Simulation summary

With PET-OMAD-S (machine-learned potential), we obtain for Ti3Au3Zn3Al2Ga [P-1] (P-1 ordering, 44% unlike pairs) an energy per atom referenced to the P-1-ordered phase with 67% unlike pairs of -2.005 meV/atom.
With DFT-PBEsol, we obtain for LaTlS2 [R-3m] (cell parameters taken from LaTlSe2) a calculated minimum direct energy gap of 2.469 eV.
Calculations on HfNbO4 [Pc] with SevenNet-0 (machine-learned potential) yield a Hill shear modulus of 73.34 GPa, a VRH Young's modulus of 193.9 GPa, a Hill-averaged Poisson ratio of 0.322, an aggregate compressional wave velocity V_P of 5.794 km/s, a S-wave velocity of the polycrystalline material of 2.969 km/s and a Debye temperature Θ_D from the average sound velocity of 443.1 K.
Calculations on ordered GeS0.25Se0.75 [Pm] (uniaxial strain ∥ [010]: +2%) with r²SCAN+rVV10 yield a CBM effective mass of 0.26 m0.
With DFT-r2SCAN, we obtain for WAu7 [Fm-3m] an E_form of 0.40 eV atom⁻¹.
Calculations on TaZn7 [Fm-3m] (+3% uniaxial strain along [111], other dimensions held) with HSEsol yield a calculated E_g of 0.00 eV.
Calculations on Sc4FeAl3 [P4/mmm] ((001)-plane biaxial strain: +0.8%) with DFT-r2SCAN yield a lattice strain perpendicular to the (001) planes of -1.061 %.
With TPSSh, we obtain for Ag2GeS2Te [Cmc2_1] (cell parameters taken from Ag2SnS2Te) a calculated E_g of 1.16 eV.
Calculations on YAuOS [Cmme] (+2% biaxial strain in the (001) plane, other dimensions held) with DFT-HSE06 yield a CBM effective mass of 0.72 m0.
Calculations on Ni3Ge [P6_3/mmc] with DFT-PBEsol yield a volume per atom of 11.0 Å³/atom.
With DFT-PBEsol, we obtain for Ta3NbW2C3 [P3m1] (P3m1 ordering, 12% unlike pairs) a Debye temperature Θ_D from the average sound velocity of 458.9 K.
With DD-r²SCANH, we obtain for CsClF6 [R-3] a photon energy at which the absorption coefficient reaches 10 μm⁻¹ of 6.949 eV, a reflectivity at 589 nm of 5.837 %, a real refractive index (589 nm) of 1.637, an extinction coefficient at 589 nm of 0.000, a real refractive index (193 nm) of 2.148 and an extinction coefficient at 193 nm of 0.000.
Calculations on Cd2SnS2Te [I4/mmm] with DFT-r2SCAN yield an E_form of -0.43 eV atom⁻¹.
Calculations on Ba3Gd2Se6 [I4/mmm] with MACE-MPA-0 (machine-learned potential) yield an E_form of -1.87 eV atom⁻¹.
With DFT-r2SCAN, we obtain for MoCu3RuNi3 [Amm2] an electronic density of states near the Fermi level (within about 0.4 eV) of 0.843 states/eV per atom, a spin polarization near E_F of -20.41 %, a max. atomic spin moment m_s of 1.382 μ_B and a configurational energy (Pmm2 ordering taken as zero) of -38.69 meV/atom.
Calculations on SrZrBiSbO8 [Cm] with MS2 yield a calculated minimum direct energy gap of 0.982 eV.
With MACE-MPA-0+D3(BJ) (machine-learned potential), we obtain for HfTiSnS6 [R-3] (R-3 ordering, 100% unlike pairs) (remark: doubtful: it relaxed to a cell whose proportions differ from the given one's by over 8%) a compression modulus of 52 GPa.
With TM, we obtain for tetragonal MoO2 ((110)-plane biaxial strain: -0.75%) a net magnetic moment μ of 0.67 μ_B/atom.
Calculations on K2HgSnS4 [C2] with DFT-HSE06 (remark: doubtful: it relaxed to a cell whose proportions differ from the given one's by over 8%) yield an E_form of -0.81 eV atom⁻¹.
With r²SCAN+D3(BJ), we obtain for RuN3O3I [P6_3mc] an E_form of -0.11 eV atom⁻¹.
Calculations on Mg2NiLi [Fm-3m] with DFT-PBEsol yield a volume per atom of 15.5 Å³/atom.
With DFT-r2SCAN, we obtain for Nb6Cr5Ni [Immm] (cell parameters taken from Nb6Mo5Ni) a calculated E_g of 0.00 eV.
With DFT-PBEsol, we obtain for TaV2W2Si10 [I4/mmm] a volume per atom of 13.2 Å³/atom.
Calculations on Ti6RhPd [Pm-3] with MACE-MPA-0 (machine-learned potential) yield a volume per atom of 15.8 Å³/atom.